Q: What does r²SCAN+rVV10 give for C17H11LaO11 [P-1]?
A: The volume is 10 Å³ per atom.

Task: estimate the r2SCAN result for La3Cu2Ag2 [C2/m, No. 12].
Answer: volume 25 Å³ per atom

Task: estimate the r2SCAN result for LaAuZn4 [Cmcm, No. 63].
Answer: volume 19 Å³ per atom

Task: estimate the r2SCAN result for TaCu4Au [F-43m, No. 216].
Answer: volume 13 Å³ per atom

Task: estimate the r2SCAN result for La5Cu2Al [I4/mcm, No. 140].
Answer: volume 29 Å³ per atom

Task: estimate the r2SCAN result for TiTaZn2 [P4mm, No. 99].
Answer: volume 16 Å³ per atom

Q: What does r²SCAN+rVV10 give for K2AgLaCl6 [P21/c, No. 14]?
A: The volume is 28 Å³ per atom.

Q: What does r²SCAN+rVV10 give for Rb3Ag2CaCl9 [P-3m1]?
A: The volume is 27 Å³ per atom.

Task: estimate the r2SCAN result for LaCu3Ga2 [Cmmm, No. 65].
Answer: volume 17 Å³ per atom

Task: estimate the r2SCAN result for TiFeRuGa [I-4m2, No. 119].
Answer: volume 13 Å³ per atom

Q: What does r²SCAN+rVV10 give for PdPtBr6 [P-31m, No. 162]?
A: The volume is 28 Å³ per atom.

Task: estimate the r2SCAN result for Na2Mg2US6 [C2/m].
Answer: volume 22 Å³ per atom

Q: What does r2SCAN give for RbBi2F8 [C2/m, No. 12]?
A: The volume is 15 Å³ per atom.

Task: estimate the r2SCAN result for ordered Ta0.5Nb1.5Ru3 [P21/m, No. 11].
Answer: volume 15 Å³ per atom

Task: estimate the r2SCAN result for La2MnNiGe4 [Amm2, No. 38].
Answer: volume 20 Å³ per atom

Task: estimate the r2SCAN result for TiNiRhGa [F-43m, No. 216].
Answer: volume 13 Å³ per atom